Q: What does rVV10 give for Ta4Si3GeS4 (space group I-42m)?
A: The incompressibility is 121 GPa.

Task: estimate the DFT-HSE06 result for K2NiF4-type dicalcium silicate.
Answer: unit-cell parameter a 3.569 Å, lattice parameter c 11.65 Å, density 3.855 g/cm^3 and ⟨d_NN⟩ 1.943 Å
In experiments on Ca2SiO4 (I4/mmm), a = 3.564, c = 11.66 Å (K2NiF4 type, synthesized at 22-26 GPa, powder X-ray diffraction). In experiments on Ca2SiO4 (α'), the density is 3.31 g/cm³.

Q: What does AM05 give for ScPtAg2 (space group P4/mmm) (at 10 GPa)?
A: The density of states N(E) averaged over approximately E_F ± 0.2 eV is 0.662 states/eV per atom and the mean Fermi velocity ⟨v_F⟩ is 4.236 10⁵ m/s.

Task: estimate the DFT-PBEsol result for CrNi8V (space group P4/m, tetragonal) (biaxial ε_∥ = -2.4%, (001) plane).
Answer: density of states N(E) averaged over approximately E_F ± 0.2 eV 1.336 states/eV per atom, E_strain 12.33 meV per atom and mean in-plane stress σ_∥ (positive = tensile) -8.038 GPa

Task: estimate the PET-MAD-S 1.6 (machine-learned potential) result for Ba2Zn (space group I4/mcm, tetragonal) (remark: without LO-TO splitting).
Answer: highest phonon wavenumber at q = 0 (without LO–TO splitting) 91 cm^-1

Task: estimate the DFT-r2SCAN result for As2B3Sb (space group P3m1, trigonal) (remark: without LO-TO splitting).
Answer: highest phonon wavenumber at q = 0 (without LO–TO splitting) 697 cm^-1

Task: estimate the r²SCAN+rVV10 result for Pd2Te (space group P63/mmc).
Answer: density of states N(E) averaged over approximately E_F ± 0.2 eV 0.586 states/eV per atom

Q: What does SG4 give for AgAlO4Si (space group I-4, tetragonal) (remark: doubtful)?
A: The hole conductivity effective mass (directional harmonic mean) is 2.894 m0.